Formula  Case  Theory  Remark  ¹¹⁵In quadrupolar coupling constant C_Q [MHz]  η (EFG)
underdense amorphous InGaZnO4 of density 5.53 g/cm³  In atom (bonded to 5 O; to 6 O without the defect; 2.56 Å from the defect) at an O vacancy (charge 0; the missing O was bonded to 3 In and 1 Ga; nearest metals In at 1.5 Å, Ga at 1.8 Å, In at 2.6 Å, In at 2.7 Å and Ga at 3.2 Å)  r2SCAN  such values missed their lab check, which had only other elements; a learned potential made the glass; includes a lasting rearrangement of the glass  186  0.47